| compound | space group | system | method | remark | binding energy to the dislocation (positive if they attract, charge 0) [eV] |
|---|---|---|---|---|---|
| ZnS | F-43m | O on S's site at the perfect screw dislocation, Burgers vector 1/2⟨110⟩, line along ⟨110⟩, core structure: shuffle set, in the middle of a six-membered ring, one defect per 15.2 Å of line | dielectric-dependent r2SCAN hybrid on r2SCAN geometries | the same calculation in r2SCAN missed its lab check in Si; the core shifts or is rebuilt, so it depends on the defects' spacing | 0.50 |